Simulation summary

DFT-PBE gives the (100) surface of MnP-type NiSi (5.2 Å thick) a vacuum work function of 4.90 eV. In experiments on NiSi (Pnma), the work function is 4.82 eV.